According to r2SCAN meta-GGA, MgPt7Si2 (magnesium platinum silicide) (I4/mmm) has a formation energy of -0.74 eV atom⁻¹.
According to r2SCAN meta-GGA, ZrCr2Al4 (I4/mmm) has a formation energy of -0.33 eV atom⁻¹.
At the r2SCAN meta-GGA level, the Ta-Mo-Cr compound Ta5Mo4Cr (P4/mmm) shows a formation energy of -0.13 eV atom⁻¹.
At the r2SCAN meta-GGA level, the Pd-Al compound Pd2Al13 (P-1) shows a formation energy of -0.21 eV atom⁻¹.
According to r2SCAN meta-GGA, La5Ru3Al2 (I213) has a formation energy of -0.47 eV atom⁻¹.
According to r²SCAN+rVV10, C7H13Br3OTe (P-1) has a formation energy of -0.19 eV atom⁻¹.
At the r²SCAN+rVV10 level, C9H12N2O5 (P21) shows a formation energy of -0.37 eV atom⁻¹.
According to r²SCAN+rVV10, Y6Si2Te3S (C2/m) has a formation energy of -1.55 eV atom⁻¹.
According to r²SCAN+U+rVV10, CsTiSnBr6 (C2) has a formation energy of -1.35 eV atom⁻¹.
At the r²SCAN+rVV10 level, KLu5S8 (potassium lutetium sulfide) (C2/m) shows a formation energy of -2.26 eV atom⁻¹.
According to r2SCAN meta-GGA, SrOsO4 (strontium osmium oxide) (Pbcm) has a formation energy of -1.90 eV atom⁻¹.
At the r²SCAN+U level, manganese trifluoride (Pbam) shows a formation energy of -2.76 eV atom⁻¹. Experiment gives MnF3 (C2/c) a formation enthalpy of -1071.1 kJ/mol (298 K).
At the r2SCAN meta-GGA level, CuAu3Ge (copper gold germanide) (P21/m) shows a formation energy of 0.07 eV atom⁻¹.
At the r²SCAN+rVV10 level, Ba2LaAlS5 (barium lanthanum aluminum sulfide) (Cmc21) shows a formation energy of -2.18 eV atom⁻¹.
According to r2SCAN meta-GGA, the Ba-Eu compound BaEu (P4/nmm) has a formation energy of 0.02 eV atom⁻¹.
At the r²SCAN+U level, LiMo6Cl13 (lithium molybdenum chloride) (P-1) shows a formation energy of -0.96 eV atom⁻¹.
According to r²SCAN+rVV10, CsZn2InCl8 (R-3) has a formation energy of -1.60 eV atom⁻¹.
According to r2SCAN meta-GGA, HfCo4Ge6 (hafnium cobalt germanide) (I-42m) has a formation energy of -0.16 eV atom⁻¹.
According to r2SCAN meta-GGA, the Y-Pd-Ga compound Y3PdGa12 (P4/mmm) has a formation energy of -0.44 eV atom⁻¹.
At the r2SCAN meta-GGA level, Mo2Co21B6 (molybdenum cobalt boride) (Fm-3m) shows a formation energy of -0.13 eV atom⁻¹.
At the r2SCAN meta-GGA level, the Ca-Sc-Hf-Ir compound CaScHfIr2 (I-4m2) shows a formation energy of -0.81 eV atom⁻¹.
At the r²SCAN+rVV10 level, RbLiCe2Se4 (rubidium lithium cerium selenide) (Cmcm) shows a formation energy of -1.97 eV atom⁻¹.
According to r²SCAN+U, Li2NiCl4 (Cmmm) has a formation energy of -1.62 eV atom⁻¹.
According to r2SCAN meta-GGA, TlHgO(PO4) (C2/c) has a formation energy of -1.43 eV atom⁻¹.